DFT results

HCl on the pristine TiO2-terminated (001) surface of tetragonal SrTiO3, coverage 0.83 per nm², reacted: split into Cl (on Ti) and H (on O), 1 Cl-H bond opened; rev-vdW-DF2//r2SCAN+rVV10 (remark: not checked against measurements; the real surface's reconstruction is left out; other products may be lower); reactive adsorption energy from the gas (negative if exothermic): -1.72 eV
amorphous SiO2 with 4.1 OH per nm², reaction O-H* + MoCl5 → O-MoCl4* + HCl at a full inhibitor layer of (dimethylamino)trimethylsilane (bound by SiMe3(NMe2) + H* → SiC3H9* + C2H7N; 2.8 per nm²), 1.45 nm² cell; HSE06-D3(BJ)//r2SCAN+rVV10 (remark: not checked against measurements; an unconfirmed saddle; one patch of a glass that a learned potential made; the slab has a lower form); transition-state energy (relative to the separated reactants): 1.75 eV; activation barrier (from the adsorbed state): 2.48 eV; shift of the transition-state energy by the inhibitor (inhibited less uninhibited surface, each at its best site): 2.26 eV
β-gallium oxide, interstitial sulfur diffusion, path: the lowest for long-range travel along one line, charge +2; PBEsol (remark: a rival form or path lies close; not checked against measurements); migration volume (positive if pressure raises the barrier): -3.9 Å³; slope of the migration barrier with tensile biaxial strain in the (001) plane: 134 meV/%; slope of the migration barrier with tensile strain under uniaxial stress along [100]: 55 meV/%
B-tantalum pentoxide, Cu_Ta center; DD-RSH-CAM (remark: less sure for a partly filled d or f shell; this method missed its lab check); transition level above valence band (+2/+1): 1.84 eV; transition level below conduction band (+2/+1): 3.81 eV; transition level above valence band (+1/0): 2.10 eV; transition level below conduction band (+1/0): 3.56 eV; transition level above valence band (0/-3): 2.40 eV; transition level below conduction band (0/-3): 3.25 eV
gas-phase reaction Mg(OMe)2 + NH3 → Mg(NH2)(OMe) + MeOH; transition-state theory on PBE0-D3(BJ) (remark: not checked against measurements; the saddle lies below the separated products; the reactants first form a complex; the barrier from the reactants' complex may be much higher); log10 of the rate per molecule in s⁻¹ under 100 Pa of the co-reactant (200 °C): 1.6; log10 of the rate per molecule in s⁻¹ under 100 Pa of the co-reactant (300 °C): 2.8; log10 of the rate per molecule in s⁻¹ under 100 Pa of the co-reactant (400 °C): 3.6
an extra Mg atom in amorphous sp²-bonded BN, charge +2, Fermi level at mid-gap, mean over cells' lowest sites; DD-PBE0 on r2SCAN geometries (remark: not checked against measurements; the glass is a bond-switching model; the glass settled further in some cells); solution energy (against a free Mg atom): -1.95 eV
amorphous InGaZnO4, 24 Zn atoms, no defects, quench #1; r2SCAN with semicore states (remark: such values missed their lab check; a learned potential made the glass); mean size of the quadrupole coupling C_Q of ⁶⁷Zn (over all): 23.1 MHz; mean size of the quadrupole coupling C_Q of ⁶⁷Zn (over the 17 bonded to 4 O): 22.6 MHz; mean size of the quadrupole coupling C_Q of ⁶⁷Zn (over the 6 bonded to 5 O): 19.3 MHz
SiH3OCH(CH2N(CH3)2)(CH3)* → SiH2OCH(CH2N(CH3)2)(CH3)* + H* on the Ni/Si-terminated NiSi(111) surface; optB88-vdW//rev-vdW-DF2 (remark: not checked against measurements); reaction energy (each species adsorbed separately): -1.04 eV
pristine m-HfO2(001), ordered monolayer of the carboxylic acid C11H5F17O2 (R-COOH → RCOO* + H*, R = 1H,1H,2H,2H-perfluorodecyl, H* on a surface anion), 1.9 × 10¹⁴ molecules/cm², 1 per cell; rev-vdW-DF2 (remark: not checked against measurements; includes a rearrangement of the surface); reaction energy per molecule (from the uncoated surface and the gas, negative if favourable): -3.48 eV; reaction energy per area (from the uncoated surface and the gas, negative if favourable): -6.6 eV/nm²
coherent rutile TiO2/SiO2 multilayer with periodic (100) stacking, m = 7 and n = 1 cation layers, stress σ = 0, SG P2/m, parent rutile basis; r2SCAN+rVV10 (remark: this method missed its lab check; undoped rutile TiO2 comes out much too soft); soft-mode frequency along a: 125 cm-1; soft-mode frequency along b: 170 cm-1; soft-mode frequency along c: 141 cm-1; soft-mode share of the ionic permittivity along a: 0.16; soft-mode share of the ionic permittivity along b: 0.73; soft-mode share of the ionic permittivity along c: 0.59
free pair of neutral nitrogen and sulfur atoms, lowest potential curve found, separated-atom asymptote set to zero; scalar-relativistic r2SCAN (remark: not checked against measurements); interaction energy (0.1 Å apart): 8463.6 eV; interaction energy (0.125 Å apart): 5950.5 eV; interaction energy (0.15 Å apart): 4407.6 eV; interaction energy (0.2 Å apart): 2662.6 eV; interaction energy (0.25 Å apart): 1714.2 eV; interaction energy (0.3 Å apart): 1142.6 eV
pristine (100) surface of TiN, reaction [C2H5O]* + MoCl5 → Cl* + [C2H5O]MoCl4 at a full inhibitor layer of ethanol (bound by EtOH → C2H5O* + ½ H2; 6.7 per nm²), 10 Pa gas pressure, 1.78 nm² cell; transition-state theory on optB88-vdW//r2SCAN+rVV10 (remark: not checked against measurements; each molecule is taken to wait as the bound ion; from a constrained structure, not a true saddle; the adsorbed precursor is ionized, so this holds only at about one per cell; with estimated vibrations); Arrhenius activation energy of the reaction from the adsorbed state (400 °C): 2.10 eV; log10 of the rate constant of the reaction from the adsorbed state in s⁻¹ (400 °C): -4.9
AlN (aluminum nitride), P_Al center, charge +1, spin 1/2, about Cs symmetry, nucleus: Al with 4 N at 1.86 to 1.93 Å, 3.15 Å from the atom with the most spin, mean of 2 alike; DD-PBE0 on HSE06 geometries (remark: this charge is never the stable one; the isotropic part lacks core polarization); isotropic ²⁷Al hyperfine coupling a: 25.5 MHz; axial ²⁷Al hyperfine coupling b (A∥ = a + 2b): 1.93 MHz
a 5-layer stack of MoS2 in AbA BcB CaC BcB AbA stacking, sites lettered from the bottom, anions in capitals; HSE06 on r2SCAN+rVV10 geometries (remark: not checked against measurements); valence band maximum relative to the vacuum above (at Γ): -5.683 eV; share of the valence band maximum on layer 1 from the bottom: 4 %; share of the valence band maximum on layer 2 from the bottom: 24 %; share of the valence band maximum on layer 3 from the bottom: 43 %; share of the valence band maximum on layer 4 from the bottom: 24 %; share of the valence band maximum on layer 5 from the bottom: 4 %
transition state of the gas-phase silylation RhCp(CO)2 + SiH4 → Rh(SiH3)(CO)2 + CpH, step 1 of 2 on the singlet surface; ωB97X-D3(BJ); Rh-C distance (bond that the reaction breaks): 2.25 Å; Rh-C Mayer bond order (bond that the reaction breaks): 1.36; H-Si distance (bond that the reaction breaks): 1.55 Å; H-Si Mayer bond order (bond that the reaction breaks): 0.71; Rh-Si distance (bond that the reaction forms): 2.70 Å; Rh-Si Mayer bond order (bond that the reaction forms): 0.34
SiCl2 surface species on an WSi2(112) slab (tetragonal, Si-terminated); detailed balance with unit sticking on optB88-vdW//rev-vdW-DF2 (remark: the same calculation in rev-vdW-DF2 missed its lab check on binding energies); log10 of the desorption rate constant in s⁻¹ (200 °C): -5.0; log10 of the desorption rate constant in s⁻¹ (300 °C): -1.2; log10 of the desorption rate constant in s⁻¹ (400 °C): 1.4
CHCHC adsorbed on Si-terminated C49-TiSi2(021) (axes a < c < b); rev-vdW-DF2 (remark: this method missed its lab check); formation energy (against CH4(g) and H2(g)): 3.03 eV
the fcc Ir(111) / about 20 Å of melt-quenched TaN / fcc Ir(111) junction, the lowest in energy of 3 small samples, listed from the bottom up, close-packed rows parallel, the two leads aligned; r²SCAN (remark: this method missed its lab check; a learned potential made the glass); rigid work of separation (at the weakest rigid cut): 3.89 J/m²; relaxed work of separation (at the weakest rigid cut): 3.62 J/m²; rigid work of separation (between the lower Ir and the TaN): 6.10 J/m²; rigid work of separation (between the TaN and the upper Ir): 6.19 J/m²
RuO(C2H4)F3* dissociation into RuOF3* and C2H4* on Ru(0001); RPBE//rev-vdW-DF2 (remark: only an estimate, as no saddle converged; further bonds break past the saddle); activation barrier from the adsorbed reactant: 0.42 eV
initially bare Ir(111), after adsorbing 1.3 Br per nm², 0.76 nm² cell; r2SCAN+rVV10; mean Bader charge before the modification (surface Ir bonded to 1 Br of the added atoms): -0.07 e; mean Bader charge after the modification (surface Ir bonded to 1 Br of the added atoms): 0.01 e; mean length of the intact back bonds to Ir before the modification (surface Ir bonded to 1 Br of the added atoms): 2.699 Å; mean length of the intact back bonds to Ir after the modification (surface Ir bonded to 1 Br of the added atoms): 2.722 Å
excess carbon atom in a-TaN, in one cell, at the most stable site, with nearby atoms Ta 2.15, Ta 2.17, Ta 2.18, Ta 2.20, Ta 2.22, Ta 2.35 Å away, without zero-point energy; RPBE on rescaled r2SCAN geometries (remark: not checked against measurements; a learned potential made the glass); solution energy at the most stable site (per atom, from diamond): -0.67 eV
amorphous indium gallium zinc oxide with an atomic ratio of In:Ga:Zn = 3:1:1, O atom (bonded to 3 In and 1 Ga at 1.91 to 2.62 Å), no defects, quench #1; r²SCAN (remark: such values missed their lab check; a learned potential made the glass); quadrupole coupling C_Q of ¹⁷O: 3.85 MHz; field-gradient asymmetry η: 0.87
gaseous TeOF, name: fluorooxotellurium; binary-encounter-Bethe (BEB) theory on Hartree-Fock orbitals with an ωB97M-V threshold (remark: not checked against measurements); total electron-impact ionization cross section at 10 eV: 0.0394 Å²; total electron-impact ionization cross section at 12 eV: 0.318 Å²; total electron-impact ionization cross section at 15 eV: 0.835 Å²; total electron-impact ionization cross section at 20 eV: 1.95 Å²; total electron-impact ionization cross section at 30 eV: 3.85 Å²; total electron-impact ionization cross section at 50 eV: 5.56 Å²
bare W(110) surface, full inhibitor layer of hexamethyldisilazane (bound by SiMe3(NHSiMe3) → Si2C6H18N* + ½ H2), supercell area 1.48 nm², surface density 2.0 molecules per nm²; r2SCAN+rVV10 (remark: this method missed its lab check on layers' densities and losses; a molecule has in effect broken; other bonds change too); reaction energy of putting back the most weakly held molecule: -1.25 eV
m-zirconia, Pb_Zr center, ground-state configuration in each charge state; r²SCAN (remark: not checked against measurements); lowest principal value of the elastic dipole (positive if it expands the crystal) (charge 0): 3.3 eV; middle principal value of the elastic dipole (positive if it expands the crystal) (charge 0): 5.8 eV; highest principal value of the elastic dipole (positive if it expands the crystal) (charge 0): 6.6 eV
the intermediate in the aqueous cleavage of the Si-H bond of Si(GeH3)2(SiH3)-H (a cluster model of SiGe) by HF2⁻, 3 further explicit waters, etchant at 1 mol/L, associative path; at this point: adduct; B3LYP-D4/C-PCM; Si-H distance (bond to the leaving group): 1.489 Å; Si-F distance (new bond): 1.862 Å; angle between the new bond and the bond to the leaving group: 88 degrees
Y-doped wurtzite Al0.75Sc0.25N with Y on 4.17% of cation sites, unstressed, disorder represented by a single Al34Sc12Y2N48 quasirandom cell; LDA (remark: not checked against measurements); lattice constant a: 3.231 Å; lattice constant c: 4.962 Å
SnP (I4mm), (110) top surface, current along [1-11], single crystal with fully diffuse surfaces; r2SCAN + a Boltzmann size-effect model (remark: not checked against measurements; its bulk resistivity comes from a calculation that missed its lab check); thin-film resistivity at 295 K (5 nm thick): 71.5 μΩ cm; thin-film resistivity at 295 K (10 nm thick): 54.5 μΩ cm; thin-film resistivity at 295 K (20 nm thick): 43.7 μΩ cm
4H-silicon carbide, P_i center, 4H polytype, +1 charge state, free-carrier scattering neglected, directionally averaged; HSE06 (partly with r2SCAN force constants) + T-matrix and Boltzmann transport (remark: the same calculation in r2SCAN missed its lab check on dopants that give free carriers; the defect's scattering is probably a little low; rough, as it's largely extrapolated to long waves; from a small supercell, whose images affect the defect strongly); lattice thermal conductivity at 300 K (1e21 defects/cm³): 62.1 W/(m K)
coherently strained Al on V(100); RPBE (remark: the same calculation in r2SCAN+rVV10 missed its lab check on wetting; the slab's magnetism may be an artefact); energy per atom to add monolayer 1 from the unstrained bulk metal (negative if it wets): -1.01 eV; energy per atom to add monolayer 2 from the unstrained bulk metal: 0.13 eV; energy per atom to add monolayer 3 from the unstrained bulk metal: 0.01 eV; change in surface energy from the first monolayer, against the bulk metal: -1.77 J/m²; binding energy per atom of the first monolayer against free atoms (positive if bound): 4.17 eV; energy per atom to bury the first monolayer under the substrate's top layer: 0.96 eV
free pair of neutral yttrium and lead atoms, lowest electronic state identified; scalar-relativistic r2SCAN; highest occupied orbital energy (2.4 Å apart): -3.98 eV; highest occupied orbital energy (2.6 Å apart): -3.76 eV
an antiparallel bilayer of HfS2 in AbC AcB stacking, under a vertical pressure of 4 GPa, sites lettered from the bottom, anions in capitals; optB86b-vdW (remark: not checked against measurements); valence band maximum relative to the vacuum above: -6.420 eV; conduction band minimum relative to the vacuum above: -5.301 eV